BaSn12Te13 [R-3, rhombohedral]
functional: r²SCAN+rVV10
mean atomic volume: 33 Å³/atom

CsSc4S6 [P21/m, monoclinic]
functional: r²SCAN
E_form: -2.1 eV per atom

Mg3NiO4 [Cmmm, orthorhombic]
functional: r²SCAN+U
E_form: -2.6 eV per atom

Si2O3Cl2 [R-3]
functional: r²SCAN+rVV10
B0: 18 GPa

Ca4MgS5 [I4/m, tetragonal]
functional: r²SCAN
effective static dielectric constant seen by a point charge: 19.0

Ni5Sb4O15 [P-3]
functional: r²SCAN
shear elastic modulus: 102 GPa
modulus of elasticity: 261 GPa

Y16Pt7Ge8 [Pm, monoclinic]
functional: r²SCAN
remark: the magnetic order is undecided
maximum atomic magnetic moment μ_max: 0.06 Bohr magnetons
saturation magnetization: 0.01 T
magnitude of the spin polarisation P at the Fermi energy: 1 %

Li4CdGe2Te3S4 [C2]
functional: r²SCAN+rVV10
E_form: -0.8 eV per atom